- tetragonal Ac2Th2O6Te (P4/nmm): r²SCAN smallest vertical gap to the next band up among states near the conduction band edge 0.04 eV, smallest energy separation to the next band among states near the valence band maximum 0.00 eV, absolute CBM offset between spin channels 0.00 eV, energy separation between the VBM and the opposite-spin valence band edge 0.00 eV
- tetragonal Sr3Sc2O5Cl2 (I4/mmm): r2SCAN+rVV10 smallest vertical gap to the next band up among states near the conduction band edge 0.11 eV, smallest energy separation to the next band among states near the valence band maximum 0.01 eV, absolute CBM offset between spin channels 0.00 eV, energy separation between the VBM and the opposite-spin valence band edge 0.00 eV, max(⟨me*⟩, ⟨mh*⟩) 1.82 m_0, heavier-to-lighter carrier mean effective mass ratio 2.18
- RbCrSCl (P4/nmm): r2SCAN+rVV10 smallest vertical gap to the next band up among states near the conduction band edge 0.00 eV, smallest energy separation to the next band among states near the valence band maximum 0.50 eV
- Si17N21 (C2/m): r²SCAN smallest vertical gap to the next band up among states near the conduction band edge 0.01 eV, smallest energy separation to the next band among states near the valence band maximum 0.36 eV, absolute CBM offset between spin channels 0.00 eV, energy separation between the VBM and the opposite-spin valence band edge 0.00 eV
- LiBiO2 (Ibam): r²SCAN smallest vertical gap to the next band up among states near the conduction band edge 0.00 eV, smallest energy separation to the next band among states near the valence band maximum 0.20 eV
- tetragonal Lu2O2IBr (P4/nmm): r²SCAN smallest vertical gap to the next band up among states near the conduction band edge 0.00 eV, smallest energy separation to the next band among states near the valence band maximum 0.00 eV, average in-plane hole effective mass (r2SCAN) 0.46 m_0